DFT results

According to r2SCAN, the (12-32) facet of Ti6TaRu7 (No. 148) has a WF of 3.8 eV.

According to r2SCAN, the (100) surface of TlTa2S4 (Pmc21) has a WF of 3.5 eV.

According to r2SCAN, the (11-21) surface of HfSn2 (P6222) has a WF of 4.2 eV.

At the r2SCAN level, the (110) facet of beta″-MgAl3 shows a WF of 3.9 eV.

At the r2SCAN level, the (10-17) facet of ZrFe3 (No. 166) shows a WF of 4.0 eV.

At the r2SCAN level, the (110) facet of ScAu2 (No. 139) shows a WF of 4.2 eV.

At the r2SCAN+rVV10 level, the (001) surface of Y5Ge4Se14 (C2/m) shows a WF of 6.5 eV.

According to r2SCAN, the (110) surface of Sr2HfTaO6 (P21/c) has a WF of 2.8 eV.

According to r2SCAN, the (130) facet of HfTi4N6 (No. 63) has a WF of 3.1 eV.

According to PBEsol, the (110) facet of PdAl3 (No. 63) has a WF of 4.2 eV.

At the r2SCAN level, the (107) facet of Lu3Y4Pd4 (No. 139) shows a WF of 3.5 eV.

At the r2SCAN level, the (01-12) facet of ScFeOs2Al2 (No. 164) shows a WF of 4.3 eV.

According to r2SCAN, the (010) facet of LaWB4 (No. 55) has a WF of 3.4 eV.

At the r2SCAN level, the (112) surface of La4Ga2O (I4/mmm) shows a WF of 3.2 eV.

At the r2SCAN level, the (010) facet of WNiPt (No. 11) (no spin) shows a WF of 5.3 eV.

At the r2SCAN level, the (110) facet of NaSrPd6Si (No. 216) shows a WF of 3.8 eV.

At the PBEsol level, the (211) facet of Au2HfAl (No. 225) shows a WF of 4.2 eV.

According to r2SCAN, the (10-10) facet of La6IrGa2 (No. 189) has a WF of 2.4 eV.

According to LDA, the (201) surface of La2TbAu2As4 (C2/m) has a WF of 4.2 eV.

At the r2SCAN level, the (102) facet of MnCo2 (No. 139) shows a WF of 4.3 eV.

At the r2SCAN+rVV10 level, the (001) facet of Cu2TeSe2 (No. 5) shows a WF of 5.1 eV.

According to r2SCAN+rVV10, the (11-22) facet of BaGe3 (No. 194) has a WF of 3.6 eV.

According to r2SCAN, the (11-24) facet of MnIrGa (No. 194) has a WF of 4.4 eV.

According to r2SCAN, the (11-20) surface of SrZn5 (P6/mmm) has a WF of 3.7 eV.